compound & case & theory & remark & result \\
\hline
amorphous Si$_{40}$O$_{40}$N$_{18}$C$_{10}$H$_{14}$ cell representing SiOCN with 11 at.% H & reaction Si-O + H2O → Si-OH + H-O of one molecule with one Si-O bond, transition state for one representative 1.62 Å bond, attacked Si coordinated to 3 O and 1 N, leaving O coordinated to 2 Si at 120° to that bond & r²SCAN+rVV10 & the glass is a bond-switching model; the attacked bond doesn't fully break & Bader charge on Si at the site of attack 3.22 e; Bader charge of the leaving oxygen -1.57 e; partial charge (Bader) on the molecule's O -1.35 e; Bader charge of the transferred hydrogen 0.67 e \\
organosilicate glass (SiCOH) with CH2 as a quarter of its bridges (modelled as Si32C16O48H32) & reaction Si-O + HF → Si-F + H-O of one molecule with one Si-O bond, at one 1.63 Å bond picked as typical, with the attacked Si bonded to 4 O, and the leaving O to 2 Si at an angle of 144° to the bond, in the product & r²SCAN+rVV10 & the glass is a bond-switching model & Bader charge on Si at the site of attack 3.28 e; Bader charge of the leaving oxygen -1.49 e; partial charge (Bader) on the molecule's F -0.86 e; Bader charge of the transferred hydrogen 0.67 e \\
organosilicate glass (SiCOH) with two methyl groups to three Si (modelled as Si27C18O45H54) & reaction Si-CH3 + HCl → Si-Cl + CH4 of one molecule with one Si-CH3 bond, at one 1.85 Å bond picked for a low product, with the attacked Si bonded to 3 O and 1 C, and the leaving C to 3 H and 1 Si at angles of 111°, 111° and 111° to the bond, with the molecule beside it, before it reacts & r²SCAN+rVV10 & the glass is a bond-switching model & Bader charge on Si at the site of attack 3.16 e; Bader charge of the leaving carbon -0.79 e; partial charge (Bader) on the molecule's Cl -0.41 e; Bader charge of the transferred hydrogen 0.39 e \\
Si$_{22}$C$_{22}$O$_{33}$H$_{66}$ supercell representing low-k OSG (SiCOH) with one terminal methyl per Si & reaction Si-O + H2 → Si-H + H-O of one molecule with one Si-O bond, at one 1.63 Å bond picked for a low product, with the attacked Si bonded to 3 O and 1 C, and the leaving O to 2 Si at an angle of 135° to the bond, at the transition state & r²SCAN+rVV10 & the glass is a bond-switching model & Bader charge on Si at the site of attack 3.07 e; Bader charge of the leaving oxygen -1.54 e; Bader charge of the molecule-derived attacking H -0.62 e; Bader charge of the transferred hydrogen 0.57 e \\
hydrogenated a-SiCN containing 39 atom % H (Si$_{36}$N$_{22}$C$_{28}$H$_{54}$ supercell) & reaction Si-N + H2 → Si-H + H-N of one molecule with one Si-N bond, at one 1.77 Å bond picked for a low product, with the attacked Si bonded to 1 H, 1 N and 2 C, and the leaving N to 1 H and 2 Si at angles of 114° and 121° to the bond, before the molecule comes & r²SCAN+rVV10 & the glass is a bond-switching model & Bader charge on Si at the site of attack 2.83 e; Bader charge of the leaving nitrogen -1.95 e \\
a-SiN:H with 20 at.% H (Si$_{44}$N$_{62}$H$_{26}$ model) & reaction Si-H + H2S → Si-SH + H2 of one molecule with one Si-H bond, at one 1.47 Å bond picked for a low transition state, with the attacked Si bonded to 1 H and 3 N, and the leaving H to 1 Si, at the transition state & r²SCAN+rVV10 & the glass is a bond-switching model; other bonds change too & Bader charge on Si at the site of attack 2.95 e; Bader charge of the leaving hydrogen -0.34 e; partial charge (Bader) on the molecule's S -0.51 e; Bader charge of the transferred hydrogen 0.14 e \\
amorphous Si2N2O & reaction Si-N + HBr → Si-Br + H-N of one molecule with one Si-N bond, at one 1.73 Å bond picked for a low transition state, with the attacked Si bonded to 1 O and 3 N, and the leaving N to 3 Si at angles of 93° and 156° to the bond, in the product & r²SCAN+rVV10 & a learned potential made the glass; the attacked bond doesn't fully break & Bader charge on Si at the site of attack 3.03 e; Bader charge of the leaving nitrogen -2.04 e; partial charge (Bader) on the molecule's Br -0.70 e; Bader charge of the transferred hydrogen 0.47 e \\
amorphous organosilicate dielectric (SiCOH) averaging 0.33 methyl groups per silicon atom (simulated as Si$_{30}$C$_{10}$O$_{55}$H$_{30}$) & reaction Si-O + NH3 → Si-NH2 + H-O of one molecule with one Si-O bond, at one typical 1.6 Å bond of the attacked SiO4 unit, leaving O shared by 2 Si with a bond angle of 153°, transition-state values & r²SCAN+rVV10 & the glass is a bond-switching model & Bader charge on Si at the site of attack 3.23 e; Bader charge of the leaving oxygen -1.57 e; partial charge (Bader) on the molecule's N -1.49 e; Bader charge of the transferred hydrogen 0.53 e \\
amorphous Si$_{28}$B$_6$P$_4$O$_{75}$ (BPSG, 3 B : 2 P : 14 Si) & reaction Si-O + H2 → Si-H + H-O of one molecule with one Si-O bond, molecule alongside, prior to cleavage of one 1.61 Å bond chosen for its low-lying saddle point, between the attacked Si (bonded to 4 O) and the leaving O (bonded to 2 Si, angle at O 149°) & r²SCAN+rVV10 & the glass is a bond-switching model & Bader charge on Si at the site of attack 3.28 e; Bader charge of the leaving oxygen -1.62 e; Bader charge of the molecule-derived attacking H -0.05 e; Bader charge of the transferred hydrogen 0.05 e \\
amorphous MgSiO3 & reaction Si-O + H2O → Si-OH + H-O of one molecule with one Si-O bond, at one 1.6 Å bond picked for a low transition state, with the attacked Si bonded to 4 O, and the leaving O to 1 Si and 3 Mg at angles of 116°, 118° and 139° to the bond, at the transition state & r²SCAN+rVV10 & a learned potential made the glass; other bonds change too; the attacked bond doesn't fully break & Bader charge on Si at the site of attack 3.22 e; Bader charge of the leaving oxygen -1.53 e; partial charge (Bader) on the molecule's O -1.40 e; Bader charge of the transferred hydrogen 0.66 e \\
hydrogenated amorphous silicon carbide (SiC:H) with 42% H (modelled as Si40C44H60) & reaction Si-CH3 + HCl → Si-Cl + CH4 of one molecule with one Si-CH3 bond, at one 1.89 Å bond picked for a low product, with the attacked Si bonded to 4 C, and the leaving C to 3 H and 1 Si at angles of 104°, 109° and 122° to the bond, at the transition state & r²SCAN+rVV10 & the glass is a bond-switching model; the highest of 2 saddles & Bader charge on Si at the site of attack 2.74 e; Bader charge of the leaving carbon -0.74 e; partial charge (Bader) on the molecule's Cl -0.67 e; Bader charge of the transferred hydrogen 0.32 e \\
compacted amorphous SiO$_2$ & reaction Si-O + HF → Si-F + H-O of one molecule with one Si-O bond, at one 1.64 Å bond picked for a low product, with the attacked Si bonded to 4 O, and the leaving O to 2 Si at an angle of 123° to the bond, in the product & r²SCAN+rVV10 & the glass is a bond-switching model & Bader charge on Si at the site of attack 3.27 e; Bader charge of the leaving oxygen -1.48 e; partial charge (Bader) on the molecule's F -0.86 e; Bader charge of the transferred hydrogen 0.67 e \\
FSG dielectric (SiOF) with [F] = 7 at.% (Si$_{36}$F$_8$O$_{68}$) & reaction Si-O + H2 → Si-H + H-O of one molecule with one Si-O bond, at one 1.62 Å bond picked for a low transition state, with the attacked Si bonded to 1 F and 3 O, and the leaving O to 2 Si at an angle of 122° to the bond, at the transition state & r²SCAN+rVV10 & the glass is a bond-switching model & Bader charge on Si at the site of attack 3.22 e; Bader charge of the leaving oxygen -1.54 e; Bader charge of the molecule-derived attacking H -0.57 e; Bader charge of the transferred hydrogen 0.54 e \\
Al$_2$SiO$_5$ (amorphous) & reaction Si-O + NH3 → Si-NH2 + H-O of one molecule with one Si-O bond, in the reaction product of one representative 1.57 Å bond between the attacked Si, bound to 4 O, and the leaving O, bridging 1 Si and 1 Al at 162° & r²SCAN+rVV10 & a learned potential made the glass; other bonds change too; the attacked bond doesn't fully break & Bader charge on Si at the site of attack 3.22 e; Bader charge of the leaving oxygen -1.49 e; partial charge (Bader) on the molecule's N -1.64 e; Bader charge of the transferred hydrogen 0.64 e \\
non-crystalline SiO$_2$ with 1 mol of OH per 6 mol of Si (simulation cell Si$_{36}$O$_{75}$H$_6$) & reaction Si-O + HCl → Si-Cl + H-O of one molecule with one Si-O bond, in the reactant complex for cleavage of one typical Si–O bond (length 1.6 Å, Si–O–Si angle 150°, Si center bound to 4 O, departing O to 2 Si) & r²SCAN+rVV10 & the glass is a bond-switching model & Bader charge on Si at the site of attack 3.27 e; Bader charge of the leaving oxygen -1.64 e; partial charge (Bader) on the molecule's Cl -0.36 e; Bader charge of the transferred hydrogen 0.36 e \\
hydrogen-free silicon oxycarbide glass with 9 atomic percent carbon (simulated as Si$_{42}$C$_{10}$O$_{64}$) & reaction Si-C + H2O → Si-OH + H-C of one molecule with one Si-C bond, at one 2.05 Å bond picked for a low transition state, with the attacked Si bonded to 2 O and 2 C, and the leaving C to 4 Si at angles of 100°, 101° and 113° to the bond, at the transition state & r²SCAN+rVV10 & the glass is a bond-switching model & Bader charge on Si at the site of attack 3.04 e; Bader charge of the leaving carbon -2.67 e; partial charge (Bader) on the molecule's O -1.40 e; Bader charge of the transferred hydrogen 0.64 e \\